DFT results

orthorhombic Pd2GdSi (001) in Pnma, no. 62, 8.3 Å film by r2SCAN → work function φ 3.57 eV
tetragonal ordered TiIn0.8Al0.2 (101) in P4/mmm, no. 123, 8.7 Å film by HSE06 → work function φ 3.54 eV
tetragonal Sn2Nb (100) in I4/mmm, no. 139, 9.1 Å film by vdW-DF2 → work function φ 4.65 eV
tetragonal MnHf5Sb2 (101) in I4/mcm, no. 140, 9.8 Å film by PBEsol → work function φ 3.75 eV
AgCu2 in P3112, (11-20) surface, 8.4 Å film by HSE06 → work function φ 4.25 eV
AgAu5, film, in (10-10) orientation,, about 9 Å thick ({11-20} on the underlying hexagonal axes) by HSE06 → work function φ 4.89 eV
HfPt3Pd4 in Immm, (010) surface, 4.0 Å film by r2SCAN+SOC → work function φ 4.90 eV
tetragonal GaAu5Ba2 (100) in I4mm, no. 107, 9.8 Å film by r2SCAN → work function φ 3.77 eV
tetragonal Ga4CuPt (101) in P4/mmm, no. 123, 6.7 Å film by r2SCAN+SOC (remark: doubtful) → work function φ 4.36 eV
Hf2MoRu in P4/mmm, (110) surface, 11.4 Å film by mBEEF → work function φ 4.26 eV
SnAg4Pd, film, in (100) orientation,, about 9 Å thick (on the ordered crystal's own axes) by HSE06 (remark: doubtful) → work function φ 4.16 eV
Hf2Rh2Au in P4/mbm, (101) surface, 10.3 Å film by optB88-vdW → work function φ 3.65 eV
rhombohedral AlFe3Ge (10-11) in R-3m, no. 166, 4.2 Å film by HISS (remark: doubtful) → work function φ 4.34 eV
tetragonal V7Si (100) in I4/mmm, no. 139, 4.2 Å film by HSE06 → work function φ 4.39 eV
orthorhombic Bi2GaIn8 (001) in Immm, no. 71, 8.1 Å film by vdW-DF3-opt1 → work function φ 4.35 eV
monoclinic CoRh2Se6 (110) in C2/m, no. 12, 10.7 Å film by r2SCAN → work function φ 5.42 eV
orthorhombic Al4Co2Ru3Ta (010) in Amm2, no. 38, 8.4 Å film by BEEF-vdW → work function φ 4.87 eV
HfZr3N4 in P4/mmm, (110) surface, 11.4 Å film by r2SCAN+SOC → work function φ 2.12 eV
monoclinic BiGa2In6 (010) in C2/m, no. 12, 7.0 Å film by HSE06 → work function φ 3.94 eV
Pd3Ti3Ge2Si, film, in (10-10) orientation,, about 11 Å thick (on the ordered crystal's own axes), with Pt for the outermost Ge by PBEsol → work function φ 4.26 eV
Ca2Cu3Zn in P63/mmc, (10-10) surface, 13.8 Å film by r2SCAN → work function φ 2.54 eV
In6Ir4Ba, film, in (001) orientation,, about 10 Å thick (on the ordered crystal's own axes) by mBEEF → work function φ 4.16 eV
tetragonal La4Mg3Ge (110) in P4/mmm, no. 123, 5.6 Å film by r2SCAN+SOC → work function φ 3.36 eV
monoclinic Sn4Ni2Co (001) in C2/m, no. 12, 10.0 Å film by HSE06 → work function φ 4.13 eV